DFT results

* BN in F-43m, B_N, charge +3, spin 1/2, about C1 symmetry, nucleus: B with 4 N at 1.54 to 1.55 Å, 3.53 Å from the atom with the most spin: DFT-HSE06 (remark: this charge is never the stable one; in a test radical the isotropic part was over 25% off the all-electron value) smallest-magnitude principal value of the ¹¹B hyperfine tensor 12.7 MHz, middle ¹¹B hyperfine tensor eigenvalue (ordered by magnitude) 12.8 MHz, boron-11 HFC principal value (largest in magnitude) 25.0 MHz, part of the ¹¹B hyperfine constant a_iso due to core-electron spin polarization -3.52 MHz